[optB88-vdW on rev-vdW-DF2 geometries] bare Cu(111) substrate, ordered monolayer of the phosphonic acid C4H11O3P (R-PO(OH)2 → RPO3H* + ½ H2, R = butyl), coverage 4.55 molecules nm⁻², 1 per surface cell (remark: not checked against measurements; noisy by about 0.05 eV): work function of the bare surface = 5.09 eV